DFT results

At the r²SCAN+SOC level, V_Au^{×} in Pd5AuAs [No. 123] (28-atom host supercell) shows an electronic density of states near the Fermi level (within about 0.4 eV) of 0.570 states/eV per atom.